{"formula": "rock salt FNa", "case": "Schottky defect", "xc": "RPA+ on HSE06's orbitals", "formation energy with the defects far apart and fully ionised [eV]": 3.05}
{"formula": "SrCl2", "case": "Frenkel pair of Cl, fluorite-type", "xc": "RPA+ on HSE06's orbitals", "formation energy with the defects far apart and fully ionised [eV]": 2.11}
{"formula": "rock salt FLi", "case": "neutral missing F atom (V_F), neutral charge state, unpaired electrons: 1", "xc": "hybrid DFT (HSE06)", "remark": "not checked against measurements", "formation energy relative to ½ F2(g) [eV]": 7.25}
{"formula": "α-quartz GeO2", "case": "neutral missing O atom (V_O), neutral charge state", "xc": "DFT (r2SCAN)", "remark": "this method missed its lab check", "formation energy relative to ½ O2(g) [eV]": 3.33}
{"formula": "orthorhombic N2OSi2", "case": "neutral missing O atom (V_O), neutral charge state", "xc": "DFT (r2SCAN)", "remark": "this method missed its lab check", "formation energy relative to ½ O2(g) [eV]": 5.88}
{"formula": "hexagonal La2O3", "case": "neutral missing O atom (V_O) (on the site with bonds of La 2.37, La 2.37, La 2.37, La 2.45 Å), neutral charge state", "xc": "hybrid DFT (HSE06)", "remark": "this method missed its lab check", "formation energy relative to ½ O2(g) [eV]": 6.66}
{"formula": "rock salt CsF", "case": "neutral missing F atom (V_F), neutral charge state, unpaired electrons: 1", "xc": "hybrid DFT (HSE06)", "remark": "not checked against measurements", "formation energy relative to ½ F2(g) [eV]": 6.13}
{"formula": "rock salt INa", "case": "neutral missing I atom (V_I), neutral charge state, unpaired electrons: 1", "xc": "DFT (r2SCAN)", "remark": "this method missed its lab check", "formation energy relative to ½ I2(g) [eV]": 4.02}
{"formula": "MgO", "case": "Schottky pair, rock-salt", "xc": "RPA+ on HSE06's orbitals", "remark": "not checked against measurements", "formation energy with the defects far apart and fully ionised [eV]": 7.00}
{"formula": "rock salt FRb", "case": "neutral missing F atom (V_F), neutral charge state, unpaired electrons: 1", "xc": "DFT (r2SCAN)", "remark": "not checked against measurements", "formation energy relative to ½ F2(g) [eV]": 6.39}
{"formula": "corundum Al2O3", "case": "neutral missing O atom (V_O), neutral charge state", "xc": "DFT (r2SCAN)", "remark": "this method missed its lab check", "formation energy relative to ½ O2(g) [eV]": 7.46}
{"formula": "BaO", "case": "Schottky pair, rock-salt", "xc": "RPA+ on r²SCAN's orbitals", "remark": "not checked against measurements", "formation energy with the defects far apart and fully ionised [eV]": 3.44}